| Formula | Case | Method | Remark | Result |
|---|---|---|---|---|
| 5-atom Sb nucleus on a substrate-free MoS2 monolayer with one S vacancy for every 16 top S sites | most stable cluster geometry obtained, surface reaction not included | rev-vdW-DF2 | the same calculation in r2SCAN+rVV10 missed its lab check; each separated part has a vacancy of its own | island binding energy per atom with respect to well-separated adatoms (> 0 if bound) -0.59 eV; single-atom removal energy, referenced to an isolated adatom on the surface -0.55 eV; energy to split into supported clusters of 3 and 2 atoms 1.17 eV |
| Ru_6 cluster on β-Si3N4(10-10) with 4.5 NH2 and 4.5 NH groups per nm² | most stable cluster geometry obtained, surface reaction not included | PBEsol | the same calculation in r2SCAN+rVV10 missed its lab check; may include a change of the surface itself; rests on an intact structure that is metastable against reacting with the surface | island binding energy per atom with respect to well-separated adatoms (> 0 if bound) 2.14 eV |
| Ni_3 on NH-terminated TiN(111), NH filling every site of the next N layer | most stable cluster geometry obtained, surface reaction not included | RPBE | the same calculation in r2SCAN+rVV10 missed its lab check; a cluster reacted with the surface in this method; an idealized termination | island binding energy per atom with respect to well-separated adatoms (> 0 if bound) 0.43 eV; formation energy per metal atom (reference: bulk metal) 1.39 eV; per-atom atomisation energy of the adsorbed cluster into gas-phase atoms, leaving the clean slab 2.74 eV |
| a 6-atom Pt cluster on bare monoclinic HfO2(-111) | lowest form found, unreacted with the surface | rev-vdW-DF2 | the same calculation in r2SCAN+rVV10 missed its lab check; rests on an intact structure that is metastable against reacting with the surface | island binding energy per atom with respect to well-separated adatoms (> 0 if bound) 1.29 eV; single-atom removal energy, referenced to an isolated adatom on the surface 1.31 eV; formation energy per metal atom (reference: bulk metal) 1.56 eV; energy to split into supported clusters of 4 and 2 atoms 1.70 eV; energy to split into supported clusters of 3 and 3 atoms 1.37 eV |
| 6-atom Cu nanocluster on OH- and H-functionalized Si(100)-(2×1) (one of each per dimer, all OH along one edge of the row) | most stable cluster geometry obtained, surface reaction not included | r²SCAN+rVV10 | this method missed its lab check; an atom lies within the surface; includes the cost of raising sunken adatoms to the surface; rests on an intact structure that is metastable against reacting with the surface | island binding energy per atom with respect to well-separated adatoms (> 0 if bound) 0.60 eV; single-atom removal energy, referenced to an isolated adatom on the surface 0.82 eV |
| Ru2 cluster on a (101)-oriented α-cristobalite SiO2 substrate with a surface density of 4.9 Si-H/nm² | lowest-energy motif found, surface reactions not excluded | HSE06+D3(BJ)//r²SCAN+rVV10 | the same calculation in r2SCAN+rVV10 missed its lab check; it reacts with the surface, and a lower structure may well be missing | island binding energy per atom with respect to well-separated adatoms (> 0 if bound) 0.95 eV; per-atom atomisation energy of the adsorbed cluster into gas-phase atoms, leaving the clean slab 2.91 eV |
| a 6-atom Ir cluster on Pt(111) | lowest form found, unreacted with the surface | PBEsol | the same calculation in r2SCAN+rVV10 missed its lab check | island binding energy per atom with respect to well-separated adatoms (> 0 if bound) 1.35 eV; single-atom removal energy, referenced to an isolated adatom on the surface 2.10 eV; formation energy per metal atom (reference: bulk metal) 1.45 eV; per-atom atomisation energy of the adsorbed cluster into gas-phase atoms, leaving the clean slab 6.93 eV; energy to split into supported clusters of 4 and 2 atoms 2.61 eV; energy to split into supported clusters of 3 and 3 atoms 2.67 eV |
| copper cluster (n = 2) on a bare AlN(10-10) substrate | most stable cluster geometry obtained, surface reaction not included | PBEsol | the same calculation in r2SCAN+rVV10 missed its lab check; the flat form isn't level | island binding energy per atom with respect to well-separated adatoms (> 0 if bound) 0.50 eV; single-atom removal energy, referenced to an isolated adatom on the surface 0.99 eV; formation energy per metal atom (reference: bulk metal) 1.19 eV; per-atom atomisation energy of the adsorbed cluster into gas-phase atoms, leaving the clean slab 2.89 eV |
| a 2-atom Rh cluster on hydroxylated α-Al2O3(0001), with 15.3 bridging OH per nm² | lowest form found, unreacted with the surface | PBEsol | the same calculation in r2SCAN+rVV10 missed its lab check | island binding energy per atom with respect to well-separated adatoms (> 0 if bound) 1.04 eV; single-atom removal energy, referenced to an isolated adatom on the surface 2.08 eV; formation energy per metal atom (reference: bulk metal) 4.09 eV; per-atom atomisation energy of the adsorbed cluster into gas-phase atoms, leaving the clean slab 2.58 eV |
| Ta_5 cluster on the clean distorted cubic TaN(100) surface | most stable cluster geometry obtained, surface reaction not included | RPBE | the same calculation in r2SCAN+rVV10 missed its lab check; rests on an intact structure that is metastable against reacting with the surface; a soft, vacancy-free slab, unlike the real crystal | island binding energy per atom with respect to well-separated adatoms (> 0 if bound) 1.64 eV; formation energy per metal atom (reference: bulk metal) 1.51 eV; per-atom atomisation energy of the adsorbed cluster into gas-phase atoms, leaving the clean slab 5.96 eV; energy to split into supported clusters of 3 and 2 atoms 2.77 eV |
| a 4-atom Sn cluster on Cu(100) | lowest form found, unreacted with the surface | r²SCAN+rVV10 | this method missed its lab check | island binding energy per atom with respect to well-separated adatoms (> 0 if bound) 0.16 eV; single-atom removal energy, referenced to an isolated adatom on the surface 0.27 eV; per-atom atomisation energy of the adsorbed cluster into gas-phase atoms, leaving the clean slab 4.18 eV; energy to split into supported clusters of 2 and 2 atoms 0.37 eV |
| copper cluster (n = 6) on a bare ZrN(100) substrate | most stable cluster geometry obtained, surface reaction not included | r²SCAN+rVV10 | this method missed its lab check | island binding energy per atom with respect to well-separated adatoms (> 0 if bound) 0.85 eV; single-atom removal energy, referenced to an isolated adatom on the surface 1.19 eV; formation energy per metal atom (reference: bulk metal) 0.81 eV; per-atom atomisation energy of the adsorbed cluster into gas-phase atoms, leaving the clean slab 3.33 eV; energy to split into supported clusters of 4 and 2 atoms 1.71 eV; energy to split into supported clusters of 3 and 3 atoms 2.19 eV |
| Rh5 cluster adsorbed on graphene | most stable cluster geometry obtained, surface reaction not included | r²SCAN+rVV10 | this method missed its lab check | island binding energy per atom with respect to well-separated adatoms (> 0 if bound) 1.67 eV; single-atom removal energy, referenced to an isolated adatom on the surface 2.29 eV; formation energy per metal atom (reference: bulk metal) 2.71 eV; per-atom atomisation energy of the adsorbed cluster into gas-phase atoms, leaving the clean slab 3.07 eV; energy to split into supported clusters of 3 and 2 atoms 3.61 eV |
| 4-atom Mo cluster on bare C54-TiSi2(001) | most stable cluster geometry obtained, surface reaction not included | PBEsol | the same calculation in r2SCAN+rVV10 missed its lab check; rests on an intact structure that is metastable against reacting with the surface; the thin slab distorts; the surface is metastable, as it has a lower form | island binding energy per atom with respect to well-separated adatoms (> 0 if bound) 0.88 eV; single-atom removal energy, referenced to an isolated adatom on the surface 1.76 eV; formation energy per metal atom (reference: bulk metal) 1.21 eV; per-atom atomisation energy of the adsorbed cluster into gas-phase atoms, leaving the clean slab 5.91 eV; energy to split into supported clusters of 2 and 2 atoms 1.84 eV |
| Cu_3 cluster adsorbed on W(110) | most stable cluster geometry obtained, surface reaction not included | RPBE | the same calculation in r2SCAN+rVV10 missed its lab check | island binding energy per atom with respect to well-separated adatoms (> 0 if bound) 0.10 eV; single-atom removal energy, referenced to an isolated adatom on the surface 0.17 eV; formation energy per metal atom (reference: bulk metal) -0.13 eV; per-atom atomisation energy of the adsorbed cluster into gas-phase atoms, leaving the clean slab 3.17 eV |
| Al_6 cluster adsorbed on Ti(0001) | most stable cluster geometry obtained, surface reaction not included | PBEsol | the same calculation in r2SCAN+rVV10 missed its lab check; a larger cell may hold a lower, longer shape; rests on an intact structure that is metastable against reacting with the surface; the program warned about an electronic state; the slab's magnetism may be an artefact | island binding energy per atom with respect to well-separated adatoms (> 0 if bound) 0.31 eV; single-atom removal energy, referenced to an isolated adatom on the surface 0.41 eV; formation energy per metal atom (reference: bulk metal) -0.42 eV; per-atom atomisation energy of the adsorbed cluster into gas-phase atoms, leaving the clean slab 4.23 eV; energy to split into supported clusters of 4 and 2 atoms 0.63 eV; energy to split into supported clusters of 3 and 3 atoms 0.63 eV |